Calculated properties

BaSrPdGa (R3m), (11-20) surface, 8.9 Å film
functional: DFT (PBEsol)
specific surface energy: 0.60 J m-2

Hf₂TiSe₆, sheet
functional: DFT (PBEsol)
electron affinity: 5.34 eV

MnCo2Sn (P4/mmm)
functional: AM05
electronic DOS in a window of about ±0.4 eV centered on the Fermi energy: 0.600 states/eV per atom
spin polarisation near the Fermi level: 24.37 %
maximum site-projected spin moment: 3.140 Bohr magnetons
experimental value: MnCo2Sn (L2_1, Fm-3m): ordered moment 4 μB (for Mn)

CaLa₂RuO₆ (P2₁/c, No. 14)
functional: hybrid DFT (HSE06)
remark: doubtful
calculated maximum bandgap in the neighbourhood of the Fermi energy: 1.958 eV

ZrTiGe (I4/mmm, No. 139), hafnium incorporated on the titanium sublattice, on 1 of 10 sublattice sites
functional: r2SCAN+SOC
electronic DOS in a window of about ±0.4 eV centered on the Fermi energy: 0.905 states/eV per atom

In₄TeSe₂S (Pm, No. 6), tin incorporated on the indium sublattice (site 4 of 8), on 1 of 16 sublattice sites
functional: DFT-LDA
remark: doubtful
total spin magnetic moment of the cell: 0.409 Bohr magnetons
maximum site-projected spin moment: 0.072 Bohr magnetons

Ba₆In₄O₁₀TeSe (I4/mmm, No. 139)
functional: r2SCAN0
calculated band gap: 2.07 eV

Cr₃N (P6₃22, No. 182), (11-20) surface, 11.5 Å slab
functional: DFT-LDA
remark: doubtful: it includes the strain energy of another functional's geometry
specific surface energy: 3.51 J m-2

Zn2Si33C35 (P1), close pair
functional: hybrid DFT (HSE06)
calculated maximum bandgap in the neighbourhood of the Fermi energy: 2.148 eV

Sc₂Ir₃Ga (P-3m1, No. 164), indium incorporated on the gallium sublattice, on 1 of 6 sublattice sites
functional: DFT (PBEsol)
substitution energy E_sub: 0.68 eV

Ti₂Co₇, (001) film, film thickness ~12 Å
functional: vdW-DF-C09
WF: 4.58 eV

Ti₈Ta (I4/mmm, No. 139), (110) surface, 12.2 Å slab
functional: r2SCAN+D3(BJ)-ATM
electronic DOS in a window of about ±0.2 eV centered on the Fermi energy: 1.886 states/eV per atom

HfTi₄C₂N₃ (R3m, No. 160), niobium incorporated on the titanium sublattice (site 3 of 4), on 1 of 16 sublattice sites
functional: DFT (PBEsol)
electronic DOS in a window of about ±0.4 eV centered on the Fermi energy: 0.336 states/eV per atom

SrRu₂SiP (I4mm, No. 107), neutral antisite phosphorus on the ruthenium sublattice, 25 atoms/cell
functional: DFT (r2SCAN)
mean outward displacement of first-shell atoms from the defect site: 0.087 Å
greatest distance moved by any host atom: 0.488 Å

Y₂PTe (R3m, No. 160)
functional: DFT (PBEsol)
single-crystal elastic constant C33: 150.4 GPa
single-crystal elastic constant C44: 62.89 GPa
Poisson's ratio νH in the Hill approximation: 0.237

PtS (P4₂/m, No. 84), germanium incorporated on the sulfur sublattice, on 1 of 16 sublattice sites
functional: DFT (r2SCAN)
substitution energy E_sub: 1.80 eV

Hf₄ZrSe₁₀ (C2/m, No. 12)
functional: PBE0@PBE
calculated band gap: 1.85 eV

Sn₂HfZrS₆ (Pmc2₁, No. 26)
functional: DFT (r2SCAN)
E_form: -1.30 eV per atom

SrAgO2 (C2/m), Hg substituting for Ag (10-fold site), 1 in 6
functional: DFT (r2SCAN)
substitution energy E_sub: 0.04 eV

In₆NP₅ (P3m1, No. 156), silicon incorporated on the nitrogen sublattice, on 1 of 4 sublattice sites
functional: hybrid DFT (HSE06)
calculated maximum bandgap in the neighbourhood of the Fermi energy: 0.242 eV
calculated gap between the highest occupied and lowest unoccupied levels: 0.242 eV
maximum site-projected spin moment: 0.295 Bohr magnetons

Ta₅W₄Pt (P4/mmm, No. 123), (110) surface, 6.9 Å slab
functional: SG4
remark: doubtful: it includes the strain energy of another functional's geometry
specific surface energy: 3.09 J m-2

Mg₃V₂O₈ (R-3m, No. 166)
functional: HSE06+BSE
binding energy of the first direct exciton: 1.608 eV
first bright exciton energy EX: 3.504 eV
589 nm refractive index with excitonic contributions included: 2.086

HfCoGe (P4/nmm), Ga substituting for Ge, 1 in 8
functional: SCAN
remark: doubtful: it includes the strain energy of another functional's geometry
substitution energy E_sub: 0.54 eV

Sc6PdSi2 (P-62m)
functional: hybrid DFT (HSE06)
remark: doubtful: it includes the strain energy of another functional's geometry
E_form: -0.65 eV per atom

Ti₄C₂GeSn (P-6m2, No. 187), zinc incorporated on the tin sublattice, on 1 of 4 sublattice sites
functional: DFT (r2SCAN)
substitution energy E_sub: -0.09 eV

Ba₂Mg₄Sn₃Ge (P-4m2, No. 115), neutral missing tin atom (4-fold site), 30 atoms/cell
functional: DFT (r2SCAN)
mean outward displacement of first-shell atoms from the defect site: -0.222 Å
greatest distance moved by any host atom: 0.236 Å

TaNb₈ (I4/mmm, No. 139)
functional: hybrid DFT (HSE06)
calculated band gap: 0.00 eV

Hf₃Ta₃Ir₁₀ (P2/m, No. 10)
functional: DFT (r2SCAN)
electronic DOS in a window of about ±0.4 eV centered on the Fermi energy: 0.443 states/eV per atom
mixing enthalpy with respect to Pbam Hf₃Ir₅ and Pbam Ta₃Ir₅: 3.029 meV/atom

NaBe₄P₃ (C2/m, No. 12)
functional: hybrid DFT (HSE06)
calculated band gap: 1.23 eV

YScAu₂Ga₂ (P-3m1, No. 164), (11-20) surface, 6.6 Å slab
functional: optB88-vdW
WF: 4.49 eV

SrPbSi (Pnma, No. 62)
functional: DFT (PBEsol)
electronic DOS in a window of about ±0.4 eV centered on the Fermi energy: 0.539 states/eV per atom

D022 NbAl₃ (I4/mmm, No. 139), beryllium incorporated on the aluminum sublattice (site 2 of 2), on 1 of 27 sublattice sites
functional: DFT (r2SCAN)
electronic DOS in a window of about ±0.4 eV centered on the Fermi energy: 0.201 states/eV per atom